{"formula": "zinc-blende AlP", "sg": "F-43m", "xc": "r2SCAN", "polycrystalline Poisson's ratio ν (Hill average)": 0.259, "empirical-model Hv [GPa]": 7.870, "isotropic aggregate VP [km/s]": 8.265, "polycrystalline transverse sound velocity [km/s]": 4.711, "Debye temperature (elastic) [K]": 569.6, "observed": "microindentation hardness 5.5 GPa, Debye temperature 687 K (300 K)"}
{"formula": "CuWO₃", "sg": "Pm3̄m", "xc": "PBEsol", "polycrystalline Poisson's ratio ν (Hill average)": 0.419}
{"formula": "Sr₆N₂BiSb", "sg": "Fm3̄m", "xc": "PBE", "polycrystalline Poisson's ratio ν (Hill average)": 0.173, "isotropic aggregate VP [km/s]": 4.299, "polycrystalline transverse sound velocity [km/s]": 2.703, "Debye temperature (elastic) [K]": 289.3}
{"formula": "cubic Ca₂Sn", "xc": "LDA", "polycrystalline Poisson's ratio ν (Hill average)": 0.236, "isotropic aggregate VP [km/s]": 4.476, "polycrystalline transverse sound velocity [km/s]": 2.632, "Debye temperature (elastic) [K]": 268.7}